hybrid DFT (HSE06) gives the (100) surface of KAg2VO4 in I-42m (5.8 Å film) a surface energy of 0.3 J/m2.
N12 predicts that the monoclinic manganese gallate(110) surface in C2/m, no. 12 (11.5 Å film) (remark: not the ground state; doubtful: it includes the strain energy of another functional's geometry) has a surface energy of 0.8 J/m2.
DFT-PBEsol gives the tetragonal intermetallic Ti<sub>2</sub>TaSn(110) surface in P4/mmm, no. 123 (7.2 Å film) a surface energy of 1.8 J/m2.
DFT-PBEsol predicts that the (110) surface of Fr2KYBr6 in Fm-3m (8.2 Å film) has a surface energy of 0.1 J/m2.